triclinic SiO2 (silica) (P1, no. 1), (001)-plane biaxial strain: -2.4% | DFT-PBEsol | electron band mass 0.58 mₑ [experimental value: SiO2 (amorphous): electron mass 0.5 m_e (film, tunnelling effective mass, thermally grown thin oxide, Fowler-Nordheim tunnelling)]
triclinic SnGeSi2O8 (P1, no. 1), uniaxially strained by -0.75% along [001] | GLLB-SC | electron band mass 0.82 mₑ
SrSnTi2O6 (Fm-3m) | DFT-PBE (remark: doubtful) | electron band mass 0.63 mₑ
monoclinic Al4P3As (Cm, no. 8), uniaxially strained by -2.4% along [010] | DFT-PBE | electron band mass 0.33 mₑ
InGa4AlN6 (Cm) | DFT-PBE | electron band mass 0.14 mₑ
orthorhombic HfGeSi2O8 (Imm2, no. 44), (001)-plane biaxial strain: -2% | GLLB-SC | electron band mass 0.43 mₑ
cubic GeSiO4 (F-43m, no. 216) | PBE+SOC | electron band mass 0.49 mₑ
monoclinic MgTi2P2O10 (P2_1/c, no. 14), strained +1.5% in shear between [010] and [100] | DFT-PBEsol (remark: doubtful) | electron band mass 3.25 mₑ
tetragonal YAlO3 (yttrium orthoaluminate) (I4/mcm, no. 140) | DFT-PBE | electron band mass 0.64 mₑ
monoclinic CaMgNH (C2, no. 5) | DFT-PBEsol | electron band mass 0.99 mₑ
monoclinic TiSiN2O (P2_1, no. 4) | PBE+U (remark: doubtful) | electron band mass 4.41 mₑ
triclinic MgGe2O5 (P-1, no. 2) | DFT-PBEsol | electron band mass 0.31 mₑ